First-principles data

At the PBEsol level, wurtzite-type GaN with charge-balanced vacancy concentrations of 2.08% on the cation sublattice and 2.08% on the N sublattice (fully relaxed Ga47N47 supercell) (remark: not checked against measurements; the gap is narrow, which makes responses unsure) shows a stiffened longitudinal acoustic velocity along c of 7.65 km/s.
According to PBEsol, wurtzite GaN with B on 16.7% of the cation sites ((0001) film at -3% biaxial strain, one quasi-random Ga40B8N48 cell) (remark: not checked against measurements) has a stiffened longitudinal acoustic velocity along c of 8.45 km/s.
According to PBEsol, wurtzite AlN with 16.7% Mg and 16.7% Sn on the cation sublattice (0 GPa, Al32Mg8Sn8N48 quasirandom supercell, single configuration) has a stiffened longitudinal acoustic velocity along c of 8.82 km/s.
At the PBEsol level, wurtzite Zn0.67Mg0.33O with Li on 8.33% of the cation sites and compensating vacancies on 4.17% of the O sites (0 GPa, Zn28Mg16Li4O46 quasirandom supercell, single configuration) (remark: not checked against measurements) shows a stiffened longitudinal acoustic velocity along c of 6.47 km/s.
According to LDA, wurtzite AlN with 8.33% Mg and 8.33% Ti on the cation sublattice ((0001)-oriented film at -2% biaxial strain, single Al40Mg4Ti4N48 special quasirandom structure) (remark: not checked against measurements) has a stiffened longitudinal acoustic velocity along c of 10.50 km/s.
At the r²SCAN+rVV10 level, wurtzite AlN with Ca on 8.33% of the cation sites and Si on 8.33% of the cation sites ((0001) film at +3% biaxial strain, one quasi-random Al40Ca4Si4N48 cell) (remark: not checked against measurements) shows a stiffened longitudinal acoustic velocity along c of 9.93 km/s.
According to r2SCAN, wurtzite AlN with Ca on 2.08% of the cation sites and O on 2.08% of the anion sites (stress-free, one quasi-random Al47CaN47O cell) has a stiffened longitudinal acoustic velocity along c of 10.98 km/s.
According to r2SCAN, wurtzite Al0.75Sc0.25N with 2.08% Zn and 2.08% Zr on the cation sublattice (0 GPa, Al34Sc12ZrZnN48 quasirandom supercell, single configuration) has a stiffened longitudinal acoustic velocity along c of 9.14 km/s.
According to PBEsol, wurtzite GaN with La on 16.7% of the cation sites ((0001) film at +3% biaxial strain, one quasi-random Ga40La8N48 cell) (remark: not checked against measurements) has a stiffened longitudinal acoustic velocity along c of 6.53 km/s.
According to r2SCAN, Y-substituted wurtzite Al0.67Sc0.33N (16.7% cation-site substitution) ((0001)-oriented film at +1% biaxial strain, single Al24Sc16Y8N48 special quasirandom structure) (remark: not checked against measurements) has a stiffened longitudinal acoustic velocity along c of 7.72 km/s.
According to r²SCAN+rVV10, wurtzite Al0.75Sc0.25N with Si on 8.33% of the cation sites and C on 8.33% of the anion sites (0 GPa, Al32Sc12Si4C4N44 quasirandom supercell, single configuration) has a stiffened longitudinal acoustic velocity along c of 9.37 km/s.
At the r2SCAN level, wurtzite AlN with 16.7% Ca and 8.33% Ta on the cation sublattice (0 GPa, Al36Ca8Ta4N48 quasirandom supercell, single configuration) shows a stiffened longitudinal acoustic velocity along c of 8.31 km/s.